Calculated properties

Q: What does DFT-PBEsol give for Ba₂GeVS₆ (space group #164)?
A: The formation energy is -1.21 eV/atom.

Experiment gives Nb2C (phase not stated) a formation enthalpy of -0.656 eV/atom (298 K).
Q: What does DFT-PBEsol give for Nb2C (space group P-3m1)?
A: The formation energy is -0.56 eV/atom.

Q: What does DFT-PBE give for MnFe₂Co₄Ni₅ (space group #25)?
A: The formation energy is -0.04 eV/atom.

Q: What does DFT-PBE give for W₄Co₂C (space group #227)?
A: The formation energy is -0.07 eV/atom.